According to PBEsol ΔSCF on r2SCAN+rVV10 geometries, a Hf atom (in Cl3Hf; bonded to 3 Cl, and to 2 O of the surface) of the adsorbed product of the step O-H* + HfCl4 → O-HfCl3* + HCl on (OH + H)/GaAs(110) (one Ga-OH bond per top Ga, one As-H bond per top As) (adsorbed at an areal density of 0.74/nm²) (remark: its lab check passed, but had no case like this; the surface is metastable, as it has a lower form; its calibration, in a metal, may not carry over; the product may have lower forms; less sure for a transition metal in a compound) has a core-level Hf 4f7/2 binding energy (from the vacuum level of the adsorbate-free surface, calibrated to one measured line) of 20.96 eV.
At the binary-encounter-Bethe (BEB) theory on Hartree-Fock orbitals with an ωB97M-V threshold level, gaseous Ga(EtCp)Me (name: (ethylcyclopentadienyl)(methyl)gallium) (remark: not checked against measurements) shows a peak total electron-impact ionization cross section of 22.3 Å² and an electron energy at the peak of the ionization cross section of 72 eV.
According to scalar-relativistic r2SCAN, an isolated pair of neutral Ca and Pd atoms (lowest electronic state found, the interaction energy over the bare nuclei's repulsion) (remark: not checked against measurements) has a screening function (0.25 Å apart) of 0.181, a screening function (0.3 Å apart) of 0.145, a screening function (0.35 Å apart) of 0.114, a screening function (0.4 Å apart) of 0.0908, a screening function (0.45 Å apart) of 0.0737 and a screening function (0.5 Å apart) of 0.0606.
According to RPBE//rev-vdW-DF2, cyclo-CH2CH2CHCHCH_ads at the Al/Ir-terminated IrAl(110) surface (remark: the same calculation in rev-vdW-DF2 missed its lab check) has a formation energy (against CH4(g) and H2(g)) of 5.63 eV.